Computed values

Mn15O16 (space group #25); r2SCAN+U; theoretical density 5.17 g cm⁻³; energy above the convex hull of competing phases 41 meV/atom; density of states at the Fermi energy 0.22 per eV per atom